First-principles data

compound	symmetry	case	method	remark	result
Ag₈Hg₃RhSn₄Te₈Se₈	C2	-	r2SCAN+rVV10	-	compression modulus 46 GPa
Co₅Ga	C2/m	-	DFT-r2SCAN	-	compression modulus 189 GPa
(110)-oriented AgCuIn₂Te₄ surface	I-42m	-	r2SCAN+rVV10	may be polar	surface energy per unit area 0.5 J/m²
Ni₃Ga₂Al	Cmmm	-	DFT-r2SCAN	-	total magnetic moment per atom 0.0 Bohr magnetons per atom
half-Heusler ZrIrAs	-	Heᵢ center	DFT-r2SCAN	-	change in the cell's net magnetic moment due to a single helium interstitial 0.00 μ_B
Ag₂HgSnSe₃S	Cm	-	DFT-HSE06	-	calculated band-gap energy 0.6 eV
LiIrAl2	Fm-3m	(110) surface	DFT-r2SCAN	-	workfunction 4.3 eV
InAs₅O₉	P-3	-	G0W0 with spin-orbit coupling	-	calculated band-gap energy 4.7 eV